Calculated properties

[PBEsol+DMFT] trigonal MoGeC₂ (No. 156): computed band-gap energy = 0.0 eV
[r²SCANh] cubic Ca₄Zr₃PbO₁₂ (No. 229): computed band-gap energy = 4.4 eV
[r²SCANh] tetragonal SrCa₃S₄ (No. 123): computed band-gap energy = 3.4 eV
[r²SCAN+SOC] L12 ZrAl3 (Pm-3m), at 6 GPa: computed band-gap energy = 0.0 eV; vs observed: ZrAl3 (tetragonal, I4/mmm) at ambient pressure: band gap = 0 eV (a metal, no gap)